crystal  symmetry  functional  remark  formation energy per atom [eV/atom]
ZnMg3C4N8  R-3m  PET-OMat-S (machine-learned potential)  -  -0.6
CuPtLa2Mg4  Amm2  r²SCAN  -  -0.5
Na2KCsTe2  P-3m1  mBEEF  doubtful: it includes the strain energy of another functional's geometry  -1.2
IrMo  P4/mmm  GGA-PBEsol  -  -0.3
K4LiAg3Ti2S8  P1  GGA-PBEsol  -  -1.0
Pb3GeSi4C4Sn4  C2  GGA-PBEsol  doubtful: it relaxed to a cell whose proportions differ from the given one's by over 8%  0.5
TiPd2In  Fm-3m  PET-OMat-S (machine-learned potential)  -  -0.6
Ca2Mn2CuNiAs4  I212121  r²SCAN  -  -0.6
TiZr2HfS2O6  C2  rMS-RPBEl  -  -2.5
Y8C3N  R-3m  r2SCAN+SOC  -  -0.7
MnTe4  P4/mcc  DFT-LDA  not the ground state  0.1
Mg2Mo3O8  P63mc  vdW-DF2  doubtful: it includes the strain energy of another functional's geometry  -2.5